DFT results

crystal, space group, case, theory, remark, result
ScH2Br, R-3m, -, r²SCAN+rVV10, -, exfoliation energy 16.8 meV/Å²; exfoliation energy 22 meV/atom; exfoliation energy from a better stacking 17.1 meV/Å²; layer ionisation energy 4.35 eV
CrTaP(100), "Pnma, #62", "top layer P, then Cr", r2SCAN meta-GGA, -, outer atoms move out from slab middle (P) 0.01 Å
Nb3B3C, "Cmcm, #63", dilute limit of Sb doping, r2SCAN meta-GGA, it replaces Nb, heat of solution at saturation 5.08 eV; change of volume 4.5 Å³ per solute atom
rock-salt MgS, Fm-3m, P on S's site, HSE06 hybrid DFT, -, transition level above valence band (+3/+1) 0.73 eV; transition level below conduction band (+3/+1) 3.08 eV; transition level above valence band (+1/0) 0.89 eV; transition level below conduction band (+1/0) 2.92 eV; transition level above valence band (0/-1) 1.26 eV; transition level below conduction band (0/-1) 2.55 eV
cubic perovskite HgCsF3(100), -, "top layer half a plane of CsF, then HgF2, from the bulk band edges", r2SCAN meta-GGA, -, electron affinity 4.21 eV
Bi2Ni, "P-3m1, #164", -, r²SCAN+rVV10, -, calculated layer band gap 0.00 eV
ZnMgO2, "P3m1, #156", "Al on the Zn site, in the growth that favours it most", r²SCAN with HSE06 band edges, -, formation energy with Fermi level at valence band top (charge +1) -2.60 eV; formation energy with Fermi level at valence band top (charge 0) 0.86 eV
HfO2, -, "V migration by the interstitial mechanism, monoclinic, charge +2, unpaired electrons: 3", RPA+ on r²SCAN's orbitals, this method missed its lab check, migration barrier (along [1 0 1]) 2.79 eV
Be2ZnS3, "Fdd2, #43", "N on the S site, site 16b at 0.02 0.42 0.62", r²SCAN with HSE06 band edges, -, transition level above valence band (0/-1) 0.54 eV; transition level below conduction band (0/-1) 3.56 eV
CaSi2B2O8(001), "Pnma, #62", "top layer CaB2O3, then 2 O, from the bulk band edges", r2SCAN meta-GGA, -, ionization potential 7.62 eV
Ti2AlC0.5N0.5, "P63/mmc, #194", random solid solution, r2SCAN meta-GGA, -, mixing energy -11.4 meV/atom; interaction parameter -0.182 eV per shared site; density 4.19 g/cm³; volume above Vegard's law -0.1 %
ZrHfO4, "Pc, #7", "Sr–Ta complex (Sr(Hf)–Ta(Hf)), an ordered alloy", HSE06 hybrid DFT, the host may rearrange around Sr_Hf–Ta_Hf(+2); the host may rearrange around Sr_Hf(+2), binding energy (positive if they attract) (Fermi level at the host's own trapped hole's level) -0.12 eV
α-CoSO4(110), -, "top layer half a plane of Co, then O, from the bulk band edges", r²SCAN+U, -, ionization potential 7.13 eV
Ca2Sb2S5, "P21/c, #14", "S on the Sb site, site 4e at 0.38 0.66 0.95", r²SCAN+rVV10 with HSE06 band edges, -, transition level above valence band (0/-1) 0.93 eV; transition level below conduction band (0/-1) 1.21 eV
HfSb, P213, "(111) surface, ending in half a plane of Sb over 3 Hf", r2SCAN meta-GGA, -, work function 3.94 eV
α-quartz SiO2, -, Si vacancy, PBE0, the host may rearrange around v_Si(-2), metastable transition level above valence band (-1/-2) 4.59 eV
huntite-type HoAl3B4O12, -, Si on the Al site, DD-RSH-CAM, 4f levels left out, transition level above valence band (+1/0) 7.90 eV; transition level below conduction band (+1/0) 1.83 eV; transition level above valence band (0/-1) 8.04 eV; transition level below conduction band (0/-1) 1.70 eV
Cu2HgSiSe2S2, Fmm2, "interstitial H, in the growth that favours it most", r²SCAN with HSE06 band edges, -, formation energy with Fermi level in mid gap 1.36 eV
Ba8CuIn2, C2/m, "(010) surface, ending in Ba8CuIn2 over Ba8CuIn2", r2SCAN meta-GGA, -, tensile surface stress averaged over directions 0.3 N/m
MoAlO3, "P21/m, #11", -, r²SCAN+U, -, formation energy -2.57 eV per atom
Bi2Fe3AlO9, Pbam, random alloy, HSE06 hybrid DFT, -, calculated band gap 3.58 eV
zinc-blende BAs, -, "Ni(i) migration, neutral", RPA+ on HSE06's orbitals, this method missed its lab check, migration barrier (in all three dimensions) 1.05 eV
arsenopyrite-type RuSbTe, P21/c, Te vacancy, r²SCAN with HSE06 band edges, further charges may be stable, transition level above valence band (+2/+1) 0.03 eV; transition level below conduction band (+2/+1) 1.04 eV; transition level above valence band (+1/0) 0.35 eV; transition level below conduction band (+1/0) 0.72 eV; transition level above valence band (0/-2) 0.69 eV; transition level below conduction band (0/-2) 0.38 eV
Ba8Sb4H2O(101), "I4/mmm, #139", "top layer half a plane of BaO, then Ba", r²SCAN+rVV10, -, surface energy 0.63 J/m²